DFT results

LaBrI2 (space group Cmcm), +1.5% biaxial strain in the (010) plane by HSE06+D3 => maximum distance from I to its first-shell neighbors 3.465 angstrom, ε⊥ (normal to the (010) plane) -0.879 %
AgZn2I5 (space group P1), at 1.5 GPa by r2SCAN meta-GGA => maximum distance from I to its first-shell neighbors 3.044 angstrom, ΔV/V0 -11.93 %
GaCl2I (space group C2/m, monoclinic), P = 6 GPa by HSE06+D3 => maximum distance from I to its first-shell neighbors 2.437 angstrom, ΔV/V0 -30.59 %
LuBrI2 (space group P21/m), -0.75% biaxial strain in the (010) plane by r2SCAN+D3(BJ) => maximum distance from I to its first-shell neighbors 3.026 angstrom, ε⊥ (normal to the (010) plane) 0.159 %
CoTeI (space group Pmmn, orthorhombic) by r2SCAN+rVV10 => maximum distance from I to its first-shell neighbors 2.590 angstrom
Sn2LiI5 (space group C2, monoclinic), uniaxially strained by -1% along [100] by r2SCAN meta-GGA => maximum distance from I to its first-shell neighbors 3.459 angstrom, average Poisson strain 0.262 %
Hg2AsI2 (space group P-1, triclinic), P = 2 GPa by r2SCAN+D3(BJ) => maximum distance from I to its first-shell neighbors 2.759 angstrom, ΔV/V0 -8.820 %
SrCaI4 (space group P2/m), -1% biaxial strain in the (100) plane by HSE06+D3 => maximum distance from I to its first-shell neighbors 3.269 angstrom, ε⊥ (normal to the (100) plane) 0.819 %
ICl3 (space group P-1, triclinic) by HSE06+D3 => maximum distance from I to its first-shell neighbors 2.356 angstrom